First-principles data

Ge2Si4C [#8] was studied in r2SCAN meta-GGA (remark: doubtful: it includes the strain energy of another functional's geometry), where its heat of formation equals 0.20 eV atom⁻¹.
In6P5As [P-4m2] was studied in SevenNet-0 (machine-learned potential), where its heat of formation equals -0.22 eV atom⁻¹.
Sr2TiNbO6 [#225] was studied in GGA-PBE (remark: doubtful: it includes the strain energy of another functional's geometry), where its heat of formation equals -3.22 eV atom⁻¹.
Within r2SCAN meta-GGA, HfZrTi2Si4 [Pmmm] is found to have a heat of formation of -0.48 eV atom⁻¹.
In2GaSb3 [#156] was studied in GGA-PBEsol, where its heat of formation equals -0.07 eV atom⁻¹.
YIn2BN4 [#139] was studied in r2SCAN meta-GGA (remark: doubtful: it includes the strain energy of another functional's geometry), where its heat of formation equals -0.11 eV atom⁻¹.
MoAl3 [I4/mmm] was studied in r2SCAN meta-GGA, where its heat of formation equals -0.30 eV atom⁻¹.
Within r2SCAN meta-GGA, CoNi3Si8 [Pm-3m] (remark: doubtful: it includes the strain energy of another functional's geometry) is found to have a heat of formation of -0.40 eV atom⁻¹.
ScInSiGeO7 [#5] (C2 order with 0% unlike pairs) was studied in r2SCAN meta-GGA, where its heat of formation equals -2.66 eV atom⁻¹.
Ga5Al3N8 [Cm] (Cm order with 58% unlike pairs) was studied in PET-MAD-S 1.6 (machine-learned potential), where its heat of formation equals -1.04 eV atom⁻¹.
InNbO3 [R32] was studied in r2SCAN meta-GGA (remark: doubtful: it includes the strain energy of another functional's geometry), where its heat of formation equals -2.11 eV atom⁻¹.
Within vdW-DF2, B4N3P [#38] is found to have a heat of formation of -0.69 eV atom⁻¹.